DFT results

gallium(II) sulfide (GaS) [R$\bar{3}$m] / r²SCAN+rVV10 / E$_f$ -0.77 eV per atom; vs experiment: GaS (P63/mmc): formation enthalpy = -209.3 kJ/mol (298 K)
Ni$_2$PtRu [P4/mmm] / DFT-r2SCAN / E$_f$ 0.05 eV per atom
B$_5$Hf$_2$LiMg [P$\bar{3}$m1] / DFT-r2SCAN / E$_f$ -0.76 eV per atom
La3Sc2Ga3O12 [Ia-3d] / DFT-r2SCAN / E$_f$ -3.22 eV per atom
AlCu$_3$Si$_2$Tb$_3$ [Cmc2$_1$] / DFT-r2SCAN / E$_f$ -0.62 eV per atom
Ti5Pt2B8 [Immm] / DFT-r2SCAN / E$_f$ -1.04 eV per atom
Fe2C [Pnnm] / DFT-r2SCAN / E$_f$ 0.20 eV per atom; vs experiment: Fe2C (phase not stated): formation enthalpy = 4.93 kcal/mol (298 K)
RbSc4Zr3N8 [R-3m] / DFT-r2SCAN / E$_f$ -1.90 eV per atom
BaCs$_2$H$_6$Mg [Fm$\bar{3}$m] / DFT-r2SCAN / E$_f$ -0.37 eV per atom
CoCu$_{11}$La$_{12}$O$_{36}$ [P$\bar{1}$] / DFT-HSE06 / E$_f$ -2.04 eV per atom
tantalum monoxide (TaO) [Pm$\bar{3}$m] / DFT-r2SCAN / E$_f$ -2.16 eV per atom
Ba$_3$Ge$_2$Se$_2$ [P2/c] / DFT-r2SCAN / E$_f$ -1.52 eV per atom
GaN$_5$O$_4$TiZn$_6$Zr [Cc] / DFT-HSE06 / E$_f$ -1.14 eV per atom
AcN$_3$W [P4$_1$], spin-restricted / DFT-HSE06 / E$_f$ -1.00 eV per atom
Sc6NbTe7Br7 [C2] / r²SCAN+D4 / E$_f$ -1.45 eV per atom
Al$_8$Hg$_6$PbTe$_{20}$ [I$\bar{4}$] / DFT-r2SCAN / E$_f$ -0.41 eV per atom